DFT results

compound  symmetry  method  result
orthorhombic La2Pt3  Fdd2, orthorhombic  r²SCAN  unscreened Drude plasma frequency ħω_p 2.23 eV; lowest bare plasma energy over all polarisations 2.10 eV; energy of the lowest plasmon mode 11.77 eV; solar absorptance of an opaque sample 44 %; luminous transmittance T_lum for a 10 nm thin film 23 %; spectral extent of optical hyperbolicity 0.00 eV
monoclinic EuYGe2O7  C2, monoclinic  r²SCAN  μ0M 0.44 T
monoclinic BaPd2BiSb  P2_1/m, monoclinic  r²SCAN+rVV10  mean Bader basin volume V_Bader of Ba 26.2 Å3; mean Bader basin volume V_Bader of Pd 22.5 Å3; mean Bader basin volume V_Bader of Bi 27.7 Å3; mean Bader basin volume V_Bader of Sb 26.2 Å3
Sr2PdZn3  Fmmm  r²SCAN  Vzz at the Pd nucleus 6.44 ×10²¹ V/m²; EFG asymmetry parameter η at the Pd site 0.12; absolute value of the nuclear quadrupole coupling constant of palladium 103 MHz; highest Pd NQR frequency 30.7 MHz
Sc3MnCu2  P4/mmm  r²SCAN  average Bader charge of Sc 1.43 e; average Bader charge of Mn -1.23 e; average Bader charge of Cu -1.54 e
orthorhombic MnGeF4  Pmn2_1, orthorhombic  r²SCAN+U  absolute value of the nuclear quadrupole coupling constant of germanium 77.1 MHz; highest Ge NQR frequency 12.8 MHz
hexagonal Ba2Au6Si3  P-62m, hexagonal  r²SCAN  position of the reflectivity dip 420 nm; reflectivity at the dip wavelength 35 %
trigonal Hg2ZrS2  P-3m1, trigonal  r²SCAN+rVV10 shifted to the HSE06 gap  refractive index perpendicular to the c axis at 589 nm 4.27; nc(589 nm) 3.41
triclinic KLi3GeO4  P-1, triclinic  r²SCAN shifted to the HSE06 gap  refractive index n (λ → ∞) 1.65; ion-clamped dielectric constant 2.72; refractive index at 589 nm 1.67; long-wavelength birefringence 0.007; birefringence at 589 nm 0.008; Abbe number 54
tetragonal LaTiGe  I4/mmm, tetragonal  r²SCAN  real permittivity ε′ at 633 nm 5.0; imaginary dielectric function ε2(633 nm) 17
tetragonal Y4Rh3Pd  P4/mmm, tetragonal  r²SCAN  B0 111 GPa
monoclinic Pd2Au5In4  P2/m, monoclinic  r²SCAN  N(EF) 0.22 per eV per atom